Computed values

| Compound | System | Method | Remark | Impurity-induced excess boundary resistance (resistance × area) [fΩ m²] | Resistance–area product (RA) [fΩ m²] | ⟨R⟩, average electron reflection probability [%] | Landauer–Büttiker conductance per unit area [×10¹⁵ S/m²] |
|---|---|---|---|---|---|---|---|
| Ru in fcc Ir (at the Σ3 (111)[1-10] coherent twin STGB) | occupying Ir lattice sites, 3.12 solutes per nm² | LAK + Landauer transport | the same calculation in r2SCAN missed its lab check on pure metals' clean boundaries; the solute hardly binds there; the solute's site lies off the boundary plane; may not be converged | 0.0203 | 0.120 | 18.2 | 1.521 |
| Mo at the Σ = 5 (310)[001] symmetric tilt grain boundary in bcc W | occupying W lattice sites, 6.3 solutes per nm² | PBEsol + Landauer transport | the same calculation in r2SCAN missed its lab check on pure metals' clean boundaries; may not be converged | -0.040 | 0.986 | 48.4 | 0.4910 |
| Sc at the Σ3 (111)[1-10] symmetric tilt grain boundary (coherent twin) in fcc Cu | substituting for Cu, 6.02 solute atoms per nm² | PBEsol + Landauer transport | the same calculation in r2SCAN missed its lab check on pure metals' clean boundaries; the solute hardly binds there; the solute's site lies off the boundary plane; may not be converged | 0.397 | 0.423 | 32.0 | 0.7567 |
| F solute at the (10-13)[1-210] STGB in hcp Ru | occupying Ru lattice sites, 4.5 solutes per nm² | PBEsol + Landauer transport | the same calculation in r2SCAN missed its lab check on pure metals' clean boundaries; may not be converged | 0.338 | 0.658 | 53.5 | 0.8134 |
| Mo substituting for Ni at the Σ3 (111)[1-10] symmetric tilt grain boundary in CsCl-type NiAl | solute coverage of 3.52 nm⁻² | r²SCAN + Landauer transport | this method missed its lab check on pure metals' clean boundaries; may not be converged | 0.408 | 1.11 | 54.5 | 0.4919 |
| Ni at the Σ9 (221)[1-10] symmetric tilt grain boundary in fcc Rh | substituting for Rh, 2.31 solute atoms per nm² | LDA + Landauer transport | the same calculation in r2SCAN missed its lab check on pure metals' clean boundaries; what a magnetic solute adds depends strongly on the functional; the functionals differ on the solute's moment; may not be converged; its magnetic state is unsure | 0.042 | 0.448 | 50.2 | 1.120 |
| Cu at the [1-10]-tilt Σ11 (113) symmetric grain boundary in fcc Al | occupying Al lattice sites, 1.08 solutes per nm² | LAK + Landauer transport | the same calculation in r2SCAN missed its lab check on pure metals' clean boundaries; may not be converged | 0.019 | 0.380 | 34.9 | 0.9175 |
| Ni replacing Cu at the (211) twin in θ-phase CuAl2 | solute coverage of 1.36 nm⁻² | PBEsol + Landauer transport | the same calculation in r2SCAN missed its lab check on pure metals' clean boundaries; may include another fault beside the boundary; may not be converged | 0.010 | 0.877 | 46.4 | 0.5290 |